{"formula": "CuBaSb", "sg": "P-6m2, hexagonal", "xc": "PET-OMAD-S (machine-learned potential)", "isotropic shear modulus μ (Hill approximation) [GPa]": 28.07, "VRH Young's modulus [GPa]": 70.05, "C11 [GPa]": 98.31, "C12 [GPa]": 32.18, "C13 [GPa]": 22.09, "C33 [GPa]": 73.63}
{"formula": "AlSiO3", "sg": "P-31m, trigonal", "xc": "PET-MAD-S 1.6 (machine-learned potential)", "isotropic shear modulus μ (Hill approximation) [GPa]": 91.88, "VRH Young's modulus [GPa]": 231.6, "C11 [GPa]": 372.8, "C12 [GPa]": 97.47, "C13 [GPa]": 71.41, "C33 [GPa]": 254.6}
{"formula": "BiLaNa2Te4", "sg": "P2/m, monoclinic", "xc": "DFT-PBEsol", "isotropic shear modulus μ (Hill approximation) [GPa]": 15.91, "VRH Young's modulus [GPa]": 40.35, "Hill-averaged Poisson ratio": 0.268, "isotropic aggregate VP [km s⁻¹]": 2.964, "isotropic aggregate VS [km s⁻¹]": 1.668, "ΘD (elastic) [K]": 172.5}
{"formula": "Sn2PbCaTe4", "sg": "P2/m, monoclinic", "xc": "DFT-PBEsol", "isotropic shear modulus μ (Hill approximation) [GPa]": 25.51, "VRH Young's modulus [GPa]": 64.29, "Hill-averaged Poisson ratio": 0.260, "isotropic aggregate VP [km s⁻¹]": 3.491, "isotropic aggregate VS [km s⁻¹]": 1.988}
{"formula": "K5NaO2S", "sg": "Cm", "xc": "DFT-PBEsol", "isotropic shear modulus μ (Hill approximation) [GPa]": 7.52, "VRH Young's modulus [GPa]": 19.54, "highest zone-center phonon frequency of the computed cell [cm⁻¹]": 329.8, "enthalpy of mixing ΔH_mix from the P-31m end members K6O2S and Na6O2S [meV per atom]": -2.992, "Hill-averaged Poisson ratio": 0.300, "isotropic aggregate VP [km s⁻¹]": 3.729}
{"formula": "Ga5PAs2Sb2", "sg": "Imm2, orthorhombic", "xc": "PET-OMat-S (machine-learned potential)", "isotropic shear modulus μ (Hill approximation) [GPa]": 35.51, "VRH Young's modulus [GPa]": 87.47, "Hill-averaged Poisson ratio": 0.232, "Vickers hardness HV from an empirical formula [GPa]": 5.362, "isotropic aggregate VP [km s⁻¹]": 4.495, "isotropic aggregate VS [km s⁻¹]": 2.657}
{"formula": "NaIBr2", "sg": "R-3m, rhombohedral", "xc": "SevenNet-l3i5 (machine-learned potential)", "isotropic shear modulus μ (Hill approximation) [GPa]": 2.53, "VRH Young's modulus [GPa]": 7.11, "C11 [GPa]": 13.13, "C12 [GPa]": 7.35, "C13 [GPa]": 11.70, "C33 [GPa]": 44.79}
{"formula": "SiSbTe3", "sg": "P21/m, monoclinic", "xc": "rVV10", "isotropic shear modulus μ (Hill approximation) [GPa]": 8.85, "VRH Young's modulus [GPa]": 24.22, "Hill-averaged Poisson ratio": 0.369}
{"formula": "Sc2LaNSe2", "sg": "P-3m1, trigonal", "xc": "MACE-MPA-0 (machine-learned potential)", "isotropic shear modulus μ (Hill approximation) [GPa]": 53.87, "VRH Young's modulus [GPa]": 134.7, "C11 [GPa]": 145.8, "C12 [GPa]": 52.82, "C13 [GPa]": 61.30, "C33 [GPa]": 169.0}
{"formula": "ScPSe3", "sg": "P21/m", "xc": "PET-OMAD-S+D3(BJ) (machine-learned potential)", "isotropic shear modulus μ (Hill approximation) [GPa]": 18.09, "VRH Young's modulus [GPa]": 47.92, "Hill-averaged Poisson ratio": 0.324, "isotropic aggregate VP [km s⁻¹]": 3.731, "isotropic aggregate VS [km s⁻¹]": 1.903, "ΘD (elastic) [K]": 230.8}
{"formula": "BiLi2SbTe4", "sg": "P2/m, monoclinic", "xc": "SevenNet-0 (machine-learned potential)", "isotropic shear modulus μ (Hill approximation) [GPa]": 16.30, "VRH Young's modulus [GPa]": 41.89, "Hill-averaged Poisson ratio": 0.285, "isotropic aggregate VP [km s⁻¹]": 2.992, "isotropic aggregate VS [km s⁻¹]": 1.641, "ΘD (elastic) [K]": 176.7}
{"formula": "Cd4Br3Cl5", "sg": "Pm", "xc": "HSE06+D3(BJ)", "isotropic shear modulus μ (Hill approximation) [GPa]": 10.98, "VRH Young's modulus [GPa]": 28.47, "highest zone-center phonon frequency of the computed cell [cm⁻¹]": 232.5, "enthalpy of mixing ΔH_mix from the R-3m end members CdBr2 and CdCl2 [meV per atom]": 3.412, "Hill-averaged Poisson ratio": 0.297}
{"formula": "GaIn3P2Sb2", "sg": "C2, monoclinic", "xc": "DFT-PBEsol", "isotropic shear modulus μ (Hill approximation) [GPa]": 28.60, "VRH Young's modulus [GPa]": 73.33, "highest zone-center phonon frequency of the computed cell [cm⁻¹]": 332.1, "enthalpy of mixing ΔH_mix from the I-42d end members In2PSb and Ga2PSb [meV per atom]": 6.733, "Hill-averaged Poisson ratio": 0.282, "Vickers hardness HV from an empirical formula [GPa]": 4.319}
{"formula": "GeSi5", "sg": "Cmc21, orthorhombic", "xc": "DFT (r2SCAN)", "isotropic shear modulus μ (Hill approximation) [GPa]": 51.79, "VRH Young's modulus [GPa]": 128.3, "Hill-averaged Poisson ratio": 0.238, "Vickers hardness HV from an empirical formula [GPa]": 7.821, "isotropic aggregate VP [km s⁻¹]": 7.504}
{"formula": "Co2MgSrSi2", "sg": "P-3m1, trigonal", "xc": "HSEsol", "remark": "doubtful", "isotropic shear modulus μ (Hill approximation) [GPa]": 52.63, "VRH Young's modulus [GPa]": 120.9, "C11 [GPa]": 147.4, "C12 [GPa]": 29.21, "C13 [GPa]": 5.49, "C33 [GPa]": 142.3}
{"formula": "NiRh3La2", "sg": "R-3m, rhombohedral", "xc": "MACE-MPA-0 (machine-learned potential)", "isotropic shear modulus μ (Hill approximation) [GPa]": 32.87, "VRH Young's modulus [GPa]": 90.49, "C11 [GPa]": 173.1, "C12 [GPa]": 99.24, "C13 [GPa]": 92.39, "C33 [GPa]": 185.1}